Calculated properties

SiO2 on Si(001) under 1.5% biaxial tension, interstitial H (charge +1; 8.2 Å into the Si from the interface; nearest its centre are H at 0.0 Å, Si at 1.6 Å and Si at 1.6 Å) in a stack; PBEsol on HSE06 geometries (remark: atoms' shifts narrowly missed their lab check; one small model of the interface); defect-induced initial-state Si 2p core-level shift for one atom 4.1 Å from the defect center 0.32 eV